| crystal | symmetry | system | functional | result |
|---|---|---|---|---|
| PbSiGe2 | Cm, No. 8 | P1-ordered, unlike-pair fraction 50% | GGA-PBE | density of states N(E) averaged over approximately E_F ± 0.4 eV 0.177 states/eV per atom; energy relative to the Cm ordering 43.57 meV atom⁻¹ |
| Cr2MnSb3 | P-3m1, No. 164 | -0.5% (0001) biaxial strain | GGA-PBEsol | density of states N(E) averaged over approximately E_F ± 0.4 eV 0.640 states/eV per atom; spin polarisation near the Fermi level 5.35 %; highest spin moment of any atom 2.746 μB; strain-induced change in total energy 0.539 meV atom⁻¹; mean biaxial stress (tension positive) -0.851 GPa |